ωB97M-V//r2SCAN+rVV10 with a CCSD(T) cluster correction gives the reaction PH3(g) + H* → PH2* + H2(g) (exchange with a surface group; the two bonds swap partners) at a surface Si atom on hydrogen-terminated Si(001)-2×1 surface (surface cell area 2.36 nm²) (remark: not checked against measurements) an activation barrier (from the adsorbed state) of 2.57 eV, a transition-state energy (relative to the separated reactants) of 2.29 eV, a reverse barrier (from the adsorbed products) of 2.58 eV and an overall barrier (largest rise from any state to a later one, desorption included) of 2.57 eV.
r2SCAN gives Mg_Ru substitutional defect in amorphous Ru₃₇Ta₃₇N₂₆ (averaged over sites) (remark: a learned potential made the glass) a Bader charge of Mg of 1.58 e, a Bader volume of Mg of 5.2 Å³, a magnetic moment of Mg of 0.0 μB and a distance from Mg to its nearest atom of 2.42 Å.